Computed values

| compound | symmetry | method | 589 nm birefringence | real part of the complex refractive index at 589 nm | calculated blueshift of the optical absorption onset from the electronic band gap [eV] |
|---|---|---|---|---|---|
| indium tin fluoride (InSnF₃) | R3m, rhombohedral | an independent-particle absorption spectrum (r2SCAN, shifted to HSE06's gap) | 0.697 | 2.36 | 0.36 |